Formula	Space group	System	Functional	Remark	Result
V_O defect in amorphous Ga-Zn oxide, Ga/Zn = 5/1	-	174-atom sample no. 2	HISS	a learned potential made the glass; not checked against measurements	macroscopic migration barrier, highest saddle on the easiest long-range path minus deepest-site energy, q = +2 2.08 eV
an antiparallel bilayer of HfSe2 in AbC AcB stacking	-	sites lettered from the bottom, anions in capitals, in an applied vertical field D/ε0, positive upward, atoms held fixed, steps are vacuum above minus below, without the applied field's own drop	rev-vdW-DF2	not checked against measurements	potential step under an external out-of-plane electric field of -2 V/nm -2032.7 mV; potential step under an external out-of-plane electric field of -1 V/nm -976.0 mV; potential step under an external out-of-plane electric field of -0.4 V/nm -342.2 mV; potential step under an external out-of-plane electric field of 0 V/nm 80.4 mV; potential step under an external out-of-plane electric field of 0.4 V/nm 503.1 mV; potential step under an external out-of-plane electric field of 1 V/nm 1137.2 mV
Pt (platinum)	Fm-3m	glide on (111) with slip vector 1/2[1-10]	r2SCAN	-	magnitude of the slip displacement vector 2.787 Å
InGaZnO4 (indium gallium zinc oxide)	P2/m	aluminum-on-gallium substitution neighboring a vacancy on the zinc sublattice (Al_Ga–V_Zn), Ga and Zn ordered in rows, charge -1, spin 1/2, about C1 symmetry, nucleus: O with 3 In at 2.09 to 2.10 Å, 3.07 Å from the atom with the most spin	DD-PBE0 on HSE06 geometries	this charge is never the stable one	¹⁷O isotropic hyperfine coupling constant -8.54 MHz; anisotropic part b of the ¹⁷O hyperfine interaction (A∥ = a_iso + 2b) -5.80 MHz; ¹⁷O CQ 3.51 MHz; Voronoi atomic spin population ρ 0.032 electrons